Computed values

Crystal	Symmetry	System	Method	Remark	Result	lab value
OsHBr₆	No. 12	-	LDA	doubtful	mean atomic volume 22.0 Å³/atom	-
Ti₂TaMo₃	No. 99	(110) slab, 8.9 Å thick layer	PET-OMAD-S (machine-learned potential)	-	E_surf 2.43 J/m2	-
Pd₄Au₄Bi	No. 139	(110) slab, 12.3 Å thick layer	PET-OMAD-S (machine-learned potential)	-	E_surf 1.38 J/m2	-
ordered MgPb₂S₂.₅Se₀.₅	No. 25	-	optB88-vdW	-	calculated largest Eg near the Fermi energy 0.662 eV; calculated energy gap between occupied and unoccupied states 0.662 eV	-
AgCu₉	No. 123	-	r2SCAN	-	mean atomic volume 12.1 Å³/atom	-
Y2CuAs2	P63/mmc	La substituting for Y, 1 in 12	r2SCAN	-	substitution energy 0.08 eV	-
RaBe₂P₂	No. 139	(100) slab, 11.3 Å thick layer	r2SCAN	-	electron affinity χ 3.21 eV	-
ordered HgSe₀.₂Te₀.₈	No. 82	-	vdW-DF-cx	doubtful: it includes the strain energy of another functional's geometry	formation energy -0.11 eV/atom	-
GeS2	Fdd2	(010) surface, 20.7 Å film	HSE06	-	calculated E_gap 2.74 eV	bulk GeS2 (phase not stated): band gap 3.4 eV
γ′-TaCo₃	-	Zr_Co center, substitution level 1/24	r2SCAN+rVV10	-	DOS within ~0.4 eV of EF 0.807 states/eV per atom	-
Hf4SnSe9Te	Cm	neutral Se vacancy (site 9 of 9), 30-atom cell	r2SCANh	doubtful	calculated largest Eg near the Fermi energy 0.240 eV; calculated energy gap between occupied and unoccupied states 0.240 eV	-
Cr₂AgS₄	No. 12	(001) slab, 15.8 Å thick layer	HSE06	-	magnetization M 0.71 μ_B/atom	-